First-principles data

Formula & Space group & System & Method & Result \\
\hline
WFe2Ni & P4/mmm & - & optB88-vdW & electronic DOS in a window of about ±0.2 eV centered on the Fermi energy 0.748 states/eV per atom; average Fermi velocity 2.784 10⁵ m/s; spin polarisation near the Fermi level -53.33 %; largest local magnetic moment (spin contribution) 1.133 Bohr magnetons \\
CoB & Pnma & under biaxial strain of +3% in the (010) plane & PBEsol+DMFT & largest long-lived d-shell local moment in the paramagnetic state 0.088 Bohr magnetons; largest instantaneous d-electron local moment 1.420 Bohr magnetons; QP mass enhancement 1.326 \\